[DD-PBE0 on HSE06 geometries] rutile GeO2 (P42/mnm), vanadium (V, which isn't a vacancy) on Ge's site, charge -1, spin 1, about D2h symmetry, nucleus: Ge with 6 O at 1.85 to 1.93 Å, 3.42 Å from the atom with the most spin, mean of 4 alike (remark: the isotropic part lacks core polarization): isotropic component of the germanium-73 hyperfine tensor = -3.14 MHz, uniaxial part (A∥ − A_iso)/2 of the Ge-73 hyperfine tensor = -0.12 MHz
[DD-PBE0 on HSE06 geometries] diamond-cubic Ge (Fd3̄m), V(Ge)-In(Ge) associate, at the measured lattice, charge -2, spin 1/2, about C2h symmetry, nucleus: Ge with 4 Ge at 2.44 to 2.45 Å, 4.13 Å from the atom with the most spin, mean of 4 alike, the higher in isotropic coupling's size of 2 such (remark: probably depends on the cell's size; sensitive to the k-mesh; the isotropic part lacks core polarization): isotropic component of the germanium-73 hyperfine tensor = -2.64 MHz, uniaxial part (A∥ − A_iso)/2 of the Ge-73 hyperfine tensor = -0.90 MHz